crystal & symmetry & case & theory & remark & result \\
\hline
CSi7 & Cm & +1.5% biaxial strain in the (001) plane, other dimensions held & GFN1-xTB (tight binding) & doubtful: so small a gap may close between the k-points & calculated band gap 0.02 eV \\
Al$_3$Ga$_2$As$_5$ & I$\bar{4}$m2 & (001) biaxial strain, ε$_∥$ = +1.6%, ε$_⊥$ = 0 & revPBE+D3(BJ) & - & electron effective mass 0.09 m0 \\